First-principles data

Task: estimate the HSE06-D3(BJ) on r2SCAN+rVV10 geometries result for HF (one molecule) on free-standing h-BN monolayer with a mono-H-terminated 13-atom pore (the three rings about one B, 9 rim atoms) (remark: r2SCAN+rVV10 missed its lab check on the few such cases measured; partly strain, at r2SCAN+rVV10's lattice constant).
Answer: barrier to pass through the sheet from its physisorption well 0.162 eV